Calculated properties

With HSE, we obtain for Zr4Pd2Bi5Sb in Fmm2, no. 42 (remark: doubtful: it includes the strain energy of another functional's geometry) a mixing energy relative to Zr2PdSb3 and Zr2PdBi3 in the P-4m2 structure of 10.10 meV per atom.